| Crystal | System | Functional | Remark | Result |
|---|---|---|---|---|
| amorphous SiO2 with 4.1 OH per 100 Å² of surface | tris(acetylacetonato)iridium adsorbed on a full inhibitor layer of (dimethylamino)trimethylsilane (bound by SiMe3(NMe2) + H* → SiC3H9* + C2H7N; 2.8 per nm²), less one molecule per cell,, lateral cell area: 1.45 nm² | optB88-vdW//r²SCAN+rVV10 | not checked against measurements; one patch of a glass that a learned potential made; the slab has a lower form | adsorption energy of the intact molecule, negative when bound -1.14 eV |
| 0.9 HF/nm² adsorbed on hydroxylated monoclinic HfO2(001) with an initial bridging-OH coverage of 7.6 nm⁻² | lateral cell area of 1.05 nm² | r²SCAN+rVV10 | from a provisional projection | baseline mean ICOHP per surviving O–Hf back bond, prior to modification, surface O that goes on to bond 1 added H -6.67 eV; bond-averaged ICOHP for intact back bonds from surface O with 1 added H to neighboring Hf, after modification -3.68 eV |